crystal	method	remark	result	observed
tetragonal hafnium oxide (001)/zinc metagermanate (0001) heterostructure	r²SCAN+rVV10 with HSE06 band edges	-	valence band offset (HfO2 relative to ZnGeO3) -1.05 eV; conduction band offset (HfO2 relative to ZnGeO3) 0.790 eV	-
P63/mmc MoSe2(0001) on P42/mnm MgF2(101)	r²SCAN+rVV10 with HSE06 band edges	-	valence band offset (MoSe2 relative to MgF2) 5.25 eV; conduction band offset (MoSe2 relative to MgF2) -2.98 eV	-
KSmS2(10-11)/cubic zinc sulfide (110) heterostructure	r²SCAN+rVV10 with HSE06 band edges	4f levels left out	valence band offset (KSmS2 relative to ZnS) 0.285 eV; conduction band offset (KSmS2 relative to ZnS) -0.0279 eV	-
F-43m ZnTe(110) on F-43m InAs(110)	r²SCAN+rVV10 with HSE06 band edges	-	valence band offset (ZnTe relative to InAs) -0.145 eV; conduction band offset (ZnTe relative to InAs) 1.60 eV	-
aluminum phosphide (110)/iron disulfide (100) heterostructure, coincidence cell 2	r²SCAN+rVV10 with HSE06 band edges	-	valence band offset (AlP relative to FeS2) 0.358 eV; conduction band offset (AlP relative to FeS2) 0.384 eV	-
barium antimonate (11-20)/SrMg2N2(10-11) heterostructure	r²SCAN+rVV10 with HSE06 band edges	-	valence band offset (BaSb2O6 relative to SrMg2N2) -2.90 eV; conduction band offset (BaSb2O6 relative to SrMg2N2) -0.978 eV	-
titanium dioxide (100) [P42/mnm]/silver indium telluride (001) heterostructure	r²SCAN+rVV10 with HSE06 band edges	-	valence band offset (TiO2 relative to AgInTe2) -2.61 eV; conduction band offset (TiO2 relative to AgInTe2) -0.0353 eV	-
magnesium dititanate (110)/barium telluride (100) heterostructure	r²SCAN+rVV10 with HSE06 band edges	-	valence band offset (MgTi2O5 relative to BaTe) -2.95 eV; conduction band offset (MgTi2O5 relative to BaTe) -0.544 eV	-
rhombohedral barium titanate (11-20)/strontium titanate (110) heterostructure	r²SCAN+rVV10 with HSE06 band edges	-	valence band offset (BaTiO3 relative to SrTiO3) -0.180 eV; conduction band offset (BaTiO3 relative to SrTiO3) 0.151 eV	the interface of SrTiO3 with BaTiO3: valence band offset 0 eV (in size)
lanthanum disilicate (001)/calcium cyanamide (01-12) heterostructure	r²SCAN+rVV10 with HSE06 band edges	-	valence band offset (La2Si2O7 relative to CaCN2) -1.78 eV; conduction band offset (La2Si2O7 relative to CaCN2) 0.319 eV	-
I41/a ZrGeO4(001) on Pm-3m Ca3SnO(100)	r²SCAN+rVV10 with HSE06 band edges	-	valence band offset (ZrGeO4 relative to Ca3SnO) -6.03 eV; conduction band offset (ZrGeO4 relative to Ca3SnO) -0.448 eV	-
I4/mmm Rb2HgO2(110) on F-43m SiGe(110), fit 2	r²SCAN+rVV10 with HSE06 band edges	-	valence band offset (Rb2HgO2 relative to SiGe) -1.93 eV; conduction band offset (Rb2HgO2 relative to SiGe) 0.456 eV	-